## In6ScY (P4/mmm)
MACE-MPA-0 (machine-learned potential) results
remark: without LO-TO splitting
highest zone-center phonon frequency: 163 cm-1

## AgPtMo2 (Pmm2)
PBEsol results
remark: without LO-TO splitting
highest zone-center phonon frequency: 236 cm-1